DFT results

GGA-PBEsol run on CdMg2Se3 (010) surface (Cc, No. 9), 19.0 Å film finished: valence band maximum below the vacuum level = 6.2 eV
HSEsol run on TaAlN2 (P3m1), (11-20) surface, 4.7 Å film finished: valence band maximum below the vacuum level = 3.5 eV
GGA-PBEsol run on Al5NAs4 (Cm), (010) surface, 5.8 Å film finished: valence band maximum below the vacuum level = 5.3 eV
GGA-PBEsol run on ilmenite-type ZnSiO3 (R-3), (11-20) surface, 9.5 Å film finished: valence band maximum below the vacuum level = 7.2 eV
AM05 run on Sn4HfSSe9, 2D sheet finished: valence band maximum below the vacuum level = 5.8 eV
HSE run on CuRbF3, film with its surfaces parallel to the (100) planes, about 12 Å thick, with H for the outermost F (remark: doubtful) finished: valence band maximum below the vacuum level = 5.8 eV
GGA-PBEsol run on Ba6PtS5 (C2/m), (010) surface, 6.7 Å film finished: valence band maximum below the vacuum level = 3.6 eV
HSE run on RbBrF2 (11-20) surface (R-3m, No. 166), 4.6 Å film finished: valence band maximum below the vacuum level = 7.5 eV